First-principles data

1. W-Co compound WCo3, (100) slab, thickness ≈ 8 Å, indexed as {0001} in the underlying hexagonal cell, Ir substituted for the outermost Co: HISS computed band gap 0.0 eV
2. Zr-Ga-Al compound ZrGa2Al in I-4m2, No. 119, (100) face, film thickness 5.8 Å: r2SCAN (remark: doubtful: the cell may not be fully relaxed) workfunction 4.1 eV
3. palladium nickel telluride Pd2NiTe6 in P-31m, No. 162, neutral V_Te defect, 27 atoms/cell: r2SCAN+SOC electronic density of states near the Fermi level (within about 0.4 eV) 0.502 states/eV per atom
4. famatinite-type Cu3SbSe4, Mo_Cu defect (site 1 of 2), 6.67% Mo-doped: PBEsol+DMFT largest screened d-shell local moment in the paramagnetic phase 0.740 μB, largest instantaneous d-shell moment m_inst 1.874 μB
5. Mg2AgGeTe4 in I-42m, No. 121, neutral V_Ag defect, 32 atoms/cell: LDA electronic density of states near the Fermi level (within about 0.4 eV) 0.269 states/eV per atom
6. Ga5AlN5As in P3, No. 143, In_Ga defect (site 3 of 3), 6.67% In-doped: TASK median optical excitation energy 7.582 eV
7. indium aluminum selenide InAlSe3, atomically thin sheet: r2SCAN (remark: doubtful) electron affinity (EA) 5.0 eV
8. C2N2H5Cl in Cmc21: rev-vdW-DF2 computed band gap 5.0 eV
9. thallium chromium fluoride TlCrF6 in R-3, No. 148, neutral Cr_Tl defect, 32 atoms/cell: LDA total spin moment per cell 15 μB, maximum local spin moment 2.777 μB
10. BaCuPS4 in I-4, No. 82: HSE06 computed band gap 3.4 eV
11. Sn4Ge3Si5 in Pm, No. 6: HSE06 computed energy separation between the highest filled and lowest empty states 0.131 eV
12. Y-Ru-Au compound Y5Ru2Au in Fmmm, No. 69, neutral Ar_i defect, 32 atoms/cell: AM05 electronic density of states near the Fermi level (within about 0.4 eV) 0.790 states/eV per atom
13. Ti2Ni3Cu in P-3m1, (11-20) surface, 8.3 Å film: r2SCAN electronic density of states near the Fermi level (within about 0.2 eV) 0.853 states/eV per atom
14. InAl2As3 in Cmc21: r2SCAN formation energy per atom -0.5 eV/atom
15. Pd-In compound Pd2In3 in P-3m1, No. 164, Pt_Pd defect, 1 of 12 replaced: r2SCAN unit-cell edge length a 4.549 Å, lattice parameter c 5.573 Å, avg. dopant–NN distance (11 neighbors) 2.900 Å, volume change per atom 0.036 %
16. Hf6GeAs2 in P31m, No. 157, neutral O_i defect, 27 atoms/cell: PBEsol electronic density of states near the Fermi level (within about 0.4 eV) 0.462 states/eV per atom
17. cesium lithium lead selenide CsLiPbSe2 in C2/m, No. 12, (010) face, film thickness 9.0 Å: r2SCAN+rVV10 electron affinity (EA) 1.5 eV
18. cobalt nickel silicide CoNiSi in Pnma, No. 62, (001) face, film thickness 3.5 Å: TM (remark: doubtful: it includes the strain energy of another functional's geometry) surface energy σ 2.7 J/m2
19. Mn-Au-Al compound Mn2Au3Al in P4mm, No. 99, neutral V_Al defect, pure-element reservoirs, 24-atom supercell: WC (remark: doubtful: it includes the strain energy of another functional's geometry) E_form 1.4 eV
20. Ir-Pt compound Ir3Pt in I4/mmm, No. 139, neutral V_Ir defect (site 2 of 2), 32-atom simulation cell, Pt-rich chemical potentials: PET-OMat-S (machine-learned potential) E_form 1.2 eV
21. Mg-In-Ga compound MgIn9Ga2 in P4/mmm, No. 123: r2SCAN+D3(BJ) electronic density of states near the Fermi level (within about 0.4 eV) 0.381 states/eV per atom
22. Pt5Se6Te4 in P-1, P substituting for Se (site 2 of 3), 1 in 12: BEEF-vdW (remark: doubtful: it includes the strain energy of another functional's geometry) substitution energy E_sub 0.3 eV
23. Ca-Zn-Al compound Ca4Zn2Al in R-3m, No. 166, Si_Al defect, 1 of 4 replaced: PBEsol electronic density of states near the Fermi level (within about 0.4 eV) 0.682 states/eV per atom
24. Hf-Pd-Au compound Hf2Pd2Au in Cmcm, No. 63: PBEsol electronic density of states near the Fermi level (within about 0.2 eV) 0.560 states/eV per atom, shear modulus (VRH average) 58.09 GPa, E_Hill 156.2 GPa, νH 0.344, aggregate compressional wave velocity VP 4.103 km/s, polycrystalline transverse sound velocity 1.999 km/s